Formula & Symmetry & Method & Remark & Formation energy [eV atom⁻¹] \\
\hline
GeHgS & Pmn2_1, #31 & DFT (PBEsol) & - & -0.15 \\
Al4CuNiRh2 & Amm2, #38 & HSE06 hybrid DFT & - & -0.89 \\
NaCu3S2 & R-3m & r2SCAN meta-GGA & - & -0.38 \\
CrRh2 & Pnma, #62 & r2SCAN meta-GGA & - & -0.02 \\
CoS2Sr & P4/nmm, #129 & PET-OMat-S (machine-learned potential) & - & -1.15 \\
BeSTe3Zn3 & R3m, #160 & DFT (PBEsol) & - & -0.46 \\
AgCa4O5 & I4/m, #87 & DFT-LDA & doubtful: it includes the strain energy of another functional's geometry & -2.85 \\
Pb3STe4Zn2 & R3m, #160 & r2SCAN meta-GGA & - & -0.41 \\